Computed values

Calculations on neutral interstitial Ge (Ge_{i}) in Rh2Zn4GeSi in P-6m2, no. 187 (32-atom supercell) with DFT-r2SCAN yield a largest shift of a host atom of 1.312 Å.
Calculations on neutral interstitial Ta (Ta_{i}) in TaZrS4 in P2/m, no. 10 (24-atom supercell) with r²SCAN+D3(BJ) yield a largest shift of a host atom of 0.132 Å.
With DFT-r2SCAN, we obtain for neutral N in an interstitial position (N_{i}) in Pt2Pd9Cu in P4/mmm, no. 123 (48-atom supercell) a largest shift of a host atom of 0.111 Å.
Calculations on neutral interstitial Sn (Sn_{i}) in NbSn2S6 in R-3, no. 148 (36-atom supercell) with r²SCAN+D3(BJ) yield a largest shift of a host atom of 0.520 Å.
Calculations on neutral B in an interstitial position (B_{i}) in Ca4Cu in P-1, no. 2 (30-atom supercell) with DFT-r2SCAN yield a largest shift of a host atom of 0.702 Å.
Calculations on a neutral Li interstitial in TeSe2 in C2 (24-atom cell) with r²SCAN+D3(BJ) yield a largest shift of a host atom of 0.604 Å.
Calculations on neutral B in an interstitial position (B_{i}) in Hf2WIrO8 in Cmmm, no. 65 (24-atom supercell) with DFT-r2SCAN yield a largest shift of a host atom of 1.313 Å.
Calculations on a neutral H interstitial in Hf2ZrPd9 in P4/mmm (24-atom cell) with DFT-r2SCAN yield a largest shift of a host atom of 0.108 Å.
Calculations on neutral interstitial Sr (Sr_{i}) in NaSr4B3N6 in Im-3m, no. 229 (28-atom supercell) with DFT-r2SCAN yield a largest shift of a host atom of 0.652 Å.
Calculations on the neutral P vacancy (V_{P}) in BiP in P2/m, no. 10 (32-atom supercell) with DFT-r2SCAN yield a largest shift of a host atom of 0.684 Å.
With DFT-r2SCAN, we obtain for a neutral H interstitial in Sr3Ir4Sn4 in I-42m (33-atom cell) a largest shift of a host atom of 0.234 Å.
Calculations on neutral C in an interstitial position (C_{i}) in MgLa2Au3Ga4 in P-4m2, no. 115 (30-atom supercell) with DFT-r2SCAN yield a largest shift of a host atom of 0.221 Å.
With DFT-r2SCAN, we obtain for neutral interstitial Rb (Rb_{i}) in Rb2LiVO4 in Cmc2_1, no. 36 (32-atom supercell) a largest shift of a host atom of 0.982 Å.
Calculations on the neutral Y vacancy (V_{Y}) in YScCu in P31m, no. 157 (27-atom supercell) with DFT-r2SCAN yield a largest shift of a host atom of 0.482 Å.
With DFT-r2SCAN, we obtain for neutral C in an interstitial position (C_{i}) in VW3N4 in Pmm2, no. 25 (32-atom supercell) a largest shift of a host atom of 0.695 Å.
Calculations on neutral H in an interstitial position (H_{i}) in Sc5AlN6 in Cmmm, no. 65 (24-atom supercell) with DFT-r2SCAN yield a largest shift of a host atom of 0.349 Å.
With DFT-r2SCAN, we obtain for the neutral Ge vacancy (V_{Ge}) (site 1 of 2) in Ge2Si3C3 in Pm, no. 6 (32-atom supercell) a largest shift of a host atom of 0.567 Å.
With DFT-r2SCAN, we obtain for neutral interstitial Br (Br_{i}) in RbTlClBr in P4/mmm, no. 123 (32-atom supercell) a largest shift of a host atom of 1.161 Å.
With DFT-r2SCAN, we obtain for neutral interstitial Se (Se_{i}) in Sn2SSe2Te in C2/m, no. 12 (24-atom supercell) a largest shift of a host atom of 2.414 Å.
Calculations on neutral interstitial F (F_{i}) in Ag5InF8 in I-4, no. 82 (28-atom supercell) with DFT-r2SCAN yield a largest shift of a host atom of 1.131 Å.
With DFT-PBEsol, we obtain for neutral H in an interstitial position (H_{i}) in La2CoZnBi in P4/mmm, no. 123 (30-atom supercell) a largest shift of a host atom of 0.218 Å.
With DFT-r2SCAN, we obtain for neutral interstitial Cd (Cd_{i}) in Cd5ZnS2Te4 in P3m1, no. 156 (48-atom supercell) a largest shift of a host atom of 0.190 Å.
Calculations on a neutral H interstitial in Y3PtPd2In3 in P31m (27-atom cell) with DFT-r2SCAN yield a largest shift of a host atom of 0.028 Å.
Calculations on a neutral C interstitial in Zr2Nb2C3 in R3m (28-atom cell) with DFT-r2SCAN yield a largest shift of a host atom of 0.077 Å.